| Formula | Symmetry | Functional | Result |
|---|---|---|---|
| cubic ZnSiF<sub>6</sub> | Fm-3m | SCAN+rVV10 | computed minimum direct band gap 6.897 eV |
| cubic CdIrNiPb | F-43m | DFT (r2SCAN) | calculated density 14.02 g cm⁻³; mean nearest-neighbor separation 2.800 angstrom; lattice parameter a 6.466 angstrom; average of the 8 shortest interatomic distances from the Ir site 2.800 angstrom |